DFT results

| Crystal | Symmetry | System | Method | Remark | Result |
|---|---|---|---|---|---|
| Al1 Ga5 P6 | No. 115 | silicon on the gallium site (Si(Ga)) (site 3 of 3), 1-in-20 replacement | AK13 | doubtful | net spin moment of the cell 0.496 μB; largest spin moment on one atom 0.070 μB |
| Au1 Ba1 Ga2 | No. 166 | - | PET-OMat-S (machine-learned potential) | - | shear modulus (Hill average) 16.64 GPa; Young's modulus (Hill average) 44.79 GPa; elastic constant C11 88.98 GPa; elastic constant C12 48.07 GPa; elastic constant C13 29.02 GPa; elastic constant C33 61.50 GPa |
| ZrWGe | Pnma | - | hybrid DFT (HSE06) | - | density of states within about 0.4 eV of the Fermi level 0.322 states/eV per atom |
| Ni1 Ru1 W2 | - | (100) thin film, ~8 Å slab cut parallel to {110} of the tetragonal parent structure, with Ir occupying the outermost Ni sites | HISS | - | density of states within about 0.2 eV of the Fermi level 0.662 states/eV per atom |
| Ag2Al2SSe3 | C2 | - | HSEsol | - | computed band gap 2.40 eV |
| Ba3 Cu2 Si4 | No. 12 | (001) facet, film thickness 8.7 Å | WC | doubtful: it includes the strain energy of another functional's geometry | surface energy 0.89 J/m2 |
| Ba1 Pd6 Sb4 | No. 187 | neutral antimony monovacancy (V(Sb)) (6-fold site), 33-atom supercell, elemental reference states | DFT (r2SCAN) | - | formation energy 1.34 eV |
| Al1 Au1 S2 | No. 12 | - | DFT (r2SCAN) | - | bulk modulus 88 GPa |
| Cu1 Sn2 Sr1 | No. 63 | (001) facet, film thickness 4.5 Å | SOGGA | - | density of states within about 0.2 eV of the Fermi level 0.789 states/eV per atom |
| Cs2 O7 U2 | No. 12 | neutral oxygen monovacancy (V(O)) (3-fold site), calculated in a cell of 33 atoms | DFT-PBEsol | - | largest spin moment on one atom 0.287 μB |
| Al7 Ni1 | No. 225 | cobalt on the nickel site (Co(Ni)), 1-in-4 replacement | r²SCAN-L | - | substitution energy 0.30 eV |
| O2 W1 | No. 70 | - | DFT (r2SCAN) | - | density of states within about 0.4 eV of the Fermi level 0.287 states/eV per atom |
| Ag1 Ca2 Pd1 Zn1 | No. 15 | - | optB88-vdW | - | density of states within about 0.4 eV of the Fermi level 0.488 states/eV per atom |
| wolframite-type InVO4 | - | cadmium on the vanadium site (Cd(V)), 1-in-4 replacement | DFT-PBEsol | doubtful: the cell isn't fully relaxed | net spin moment of the cell 1.802 μB; largest spin moment on one atom 0.282 μB |
| Al4 As2 N1 P1 | No. 25 | - | GFN1-xTB (tight binding) | - | volume 18.7 Å³/atom |
| Ca1 Ir2 O6 | No. 162 | (10-11) facet, film thickness 6.6 Å | hybrid DFT (HSE06) | doubtful: it includes the strain energy of another functional's geometry | surface energy 0.82 J/m2 |